DFT results

Compound  System  Theory  Remark  Isotropic aggregate bulk modulus, (KV + KR)/2 [GPa]  Isotropic aggregate shear modulus, (GV + GR)/2 [GPa]
polar orthorhombic (Pca21) Hf0.5Zr0.5O2 with La on 12.5% of the cation sites and F on 6.25% of the anion sites  stress-free, one quasi-random Hf14Zr14La4O60F4 cell  PBEsol  not checked against measurements  193  88